At the HISS level, a near-interface oxygen vacancy in the a-Al₂O₃/ZnO(11-20) stack (in the amorphous Al₂O₃, 0.5 Å away from interface 1) (remark: one site in one model; shallow levels aren't counted; a lower structure may be missing) shows a stable charge state for EF from EV to EC in ZnO of 2 e.
According to r²SCAN on HSE06 geometries, Sc on Hf's site next to Sc on Hf's site in monoclinic HfO2 [P21/c] (charge -1, spin 1/2, about C1 symmetry) (remark: this charge is never the stable one) has a spin population summed over all Hf atoms of -0.02 electrons, a spin population summed over all O atoms of 1.04 electrons and a spin population summed over all Sc atoms of -0.02 electrons.